First-principles data

| Compound | Symmetry | Case | Functional | Density of electronic states g(E) within roughly 0.2 eV on either side of the Fermi level [states/eV per atom] |
|---|---|---|---|---|
| C40 VSi2 | P6222 | +1% biaxial strain in the (11-20) plane | SCAN | 0.563 |
| orthorhombic Ni₂CuIn₅ | Imm2 | 12 GPa | N12 | 0.373 |